Simulation summary

With r²SCAN+U, we obtain for Ni2TiSi2O8 [C2/m] a computed electronic band gap of 2.27 eV.
Experiment gives Ta2O5 (phase not stated) a band gap of 3.9 eV. Calculations on Ta2O5 [Pmmn] with DFT-HSE06 yield a computed electronic band gap of 3.78 eV.
With DFT-r2SCAN, we obtain for Hf3Ti9Sn3C8As3 [Pm] a computed electronic band gap of 0.00 eV.
With HSEsol, we obtain for Mg2TeSe [R3m] a computed electronic band gap of 2.55 eV.
Calculations on KSi18C18H12Br [P312] with DFT-HSE06 yield a computed electronic band gap of 4.14 eV.
Calculations on Nb3Ge5As [C2] with DFT-HSE06 yield a computed electronic band gap of 0.00 eV.
With r²SCAN+rVV10, we obtain for RbLa2InGeTe2 [P63/mmc] a computed electronic band gap of 0.00 eV.
Calculations on Y5TaWO12 [P-1] with DFT-r2SCAN yield a computed electronic band gap of 0.75 eV.
Calculations on Al4Ge3O12 [P21212] with DFT-r2SCAN yield a computed electronic band gap of 4.07 eV.
Calculations on NdNi4B [Imma] with DFT-r2SCAN (remark: 4f levels left out) yield a computed electronic band gap of 0.00 eV.
With DFT-HSE06, we obtain for La3AlTiS7 [P63] a computed electronic band gap of 1.25 eV.
With DFT-HSE06, we obtain for ZnAl2GeAs4 [P2221] a computed electronic band gap of 1.32 eV.
With DFT-HSE06, we obtain for GaTiAsO6 [P321] a computed electronic band gap of 4.25 eV.
Calculations on Cu2MgGeSe4 [I-42m] with DFT-r2SCAN yield a computed electronic band gap of 0.46 eV.
Calculations on CuAlCOCl4 [P-1] with r²SCAN+rVV10 yield a computed electronic band gap of 4.02 eV.
Calculations on Rb5Ce2GdS8 [C2/m] with r²SCAN+rVV10 yield a computed electronic band gap of 1.36 eV.